Simulation summary

Crystal; Case; Method; Remark; Ē_d − EV of the lowest Ti d level in the CB [eV]; Bottom of the lowest Ti d level in the conduction band, above the valence band edge [eV]; Lowest CB-resonant Ti d band top above the valence-band top [eV]; Occupation of the lowest conduction-band Ti d level [%]; Percentage of the lowest Ti d level in the conduction band residing on Ti [%]
crystalline InGaZnO4 (R3m) containing 4.9×10²⁰ cm⁻³ of substitutional Ti on 4% of the Zn positions; periodically doped crystal, Ga and Zn segregated by layer, neutral dopants, cell held at the pristine r2SCAN size and shape, no spin-orbit interaction; TASK on r²SCAN geometries; not checked against measurements; 3.84; 3.81; 3.87; 2; 76